Sn₄P₃ (tetratin triphosphide) in R3̄m, (101̄1)-oriented surface, 10.4 Å film by PBE+D3 → surface energy 0.68 J/m2
MgZn₅O₆ in P31m, (101̄0)-oriented surface, 9.9 Å film by rigid-ion Morse (force field) → surface energy 1.28 J/m2
AlBN₂ in R3m, (112̄0)-oriented surface, 8.5 Å film by PW91 (remark: doubtful: it includes the strain energy of another functional's geometry) → surface energy 1.41 J/m2
Li₂IrGa in F4̄3m, (110)-oriented surface, 4.2 Å film by DFT-r2SCAN (remark: doubtful: it includes the strain energy of another functional's geometry) → surface energy 0.99 J/m2